First-principles data

- Ti2Rh6B (space group Fm-3m): DFT (PBE) density ρ 9.80 g/cc, ΔE vs. competing phases -65 meV/atom, cohesive energy of the solid 6.38 eV/atom, total density of states (TDOS) at EF 0.61 per eV per atom
- LaNi2B2C (space group I4/mmm): DFT (r2SCAN) density ρ 6.90 g/cc, ΔE vs. competing phases 3 meV/atom, cohesive energy of the solid 6.01 eV/atom, total density of states (TDOS) at EF 0.36 per eV per atom